Ba2SiSe4 (P21/m): calculated and measured properties

### Density
| source | value | notes |
|---|---|---|
| HSE06 hybrid DFT | 4.756 g/cm³ | calculated |
| r2SCANh | 4.76 g/cm³ | calculated |
| HSEsol | 4.97 g/cm³ | calculated |
| r2SCAN+rVV10 | 4.89 g/cm³ | calculated |
| DFT (PBE) | 4.68 g/cm³ | calculated |
| r2SCAN meta-GGA | 4.76 g/cm³ | calculated |
| experiment | 4.9 g/cm³ | monoclinic, calculated from X-ray cell |